ordered Ga0.5Al0.5Sb (I-42d), (110) surface, 4.3 Å film; MS0; electron affinity 3.76 eV
ordered Sn0.5Ge0.5Sb2Te4 (Pm), ultrathin sheet, 1 layer; HSEsol (remark: doubtful); electron affinity 5.13 eV
BiAlO3, (001)-oriented film, about 10 Å thick (on the ordered crystal's own axes); mBEEF; electron affinity 4.01 eV
ordered PbSe0.5Te0.5 (Pmn21), (100) surface, 4.5 Å film; TM; electron affinity 3.41 eV
AgBS2, (100)-oriented film, about 13 Å thick (on the ordered crystal's own axes); HISS; electron affinity 3.99 eV
ordered Ga0.4Al0.6P (R3m), (11-20) surface, 7.7 Å film; HSEsol; electron affinity 4.14 eV
Sr2Fe2OSe2F2 (I4/mmm), (100) surface, 4.0 Å film; HSE06 hybrid DFT; electron affinity 3.28 eV
TlInF3 (I4/mmm), (100) surface, 6.5 Å film; DFT (PBEsol); electron affinity 3.60 eV
Al3As2Sb (Pmn21), (010) surface, 12.4 Å film; r2SCAN meta-GGA; electron affinity 4.23 eV
Pb3SnS4 (P21/m), (010) surface, 4.1 Å film; DFT (PBEsol); electron affinity 3.20 eV
RbAgH2Br4 (I222), (010) surface, 12.1 Å film; HSE06 hybrid DFT; electron affinity 2.43 eV
SrAuP (Cmc21), (010) surface, 11.5 Å film; HSE12s; electron affinity 3.82 eV
B2PSb (R3m), (11-20) surface, 8.6 Å film; LAK; electron affinity 4.58 eV
ordered In0.5Ga0.5S0.5Te0.5 (R3m), ultrathin sheet, 1 layer; HISS (remark: doubtful); electron affinity 4.06 eV
Sr2HfTe4 (Pbam), (010) surface, 6.6 Å film; DFT-LDA; electron affinity 3.96 eV
AlAs, (110) surface, 8.0 Å film; PBEsol+D3(BJ); electron affinity 4.26 eV [experimental value: AlAs (F-43m): electron affinity = 3.5 eV (approximate value)]
LaTaN2O (P21/m), (010) surface, 3.9 Å film; r2SCAN meta-GGA; electron affinity 1.37 eV
Si3C (P-6m2), (11-20) surface, 8.5 Å film; DFT (PBEsol); electron affinity 4.59 eV
CaZnOS (P63mc), (11-20) surface, 7.5 Å film; r2SCAN meta-GGA; electron affinity 2.02 eV
ordered In0.8Al0.2P0.4Sb0.6 (Imm2), (010) surface, 8.8 Å film; HISS+SOC; electron affinity 3.81 eV
WMoS2Se2 (Pmc21), sheet, 1 layer; r2SCAN+D3(BJ); electron affinity 3.96 eV
ScInTe3 (Cmc21), ultrathin sheet, 1 layer; rVV10; electron affinity 4.85 eV
AgNO3 (P21212), (001) surface, 15.3 Å film; DFT-LDA; electron affinity 4.71 eV
ZnTiN2 (Pna21), (010) surface, 6.5 Å film; r2SCAN+rVV10; electron affinity 2.58 eV